First-principles data

Compound  Space group  Method  Result  experimental value
orthorhombic perovskite ScYO3  -  G0W0 with spin-orbit coupling  theoretical band gap 7.1 eV  ScYO3 (phase not stated): band gap = 5.8 eV (film, co-sputtered on Ge)
Ti2Si(201)  I4/mcm  DFT (r2SCAN)  work function 3.7 eV  -
Fe3NiN  Pm-3m  DFT (r2SCAN)  density 7.47 g/cm³; energy above competing phases 57 meV/atom; cohesive energy 4.74 eV/atom; states at Fermi level 0.73 per eV per atom  -
NaSbF4  P21/c  hybrid DFT (HSE06)  theoretical least direct gap 5.72 eV  -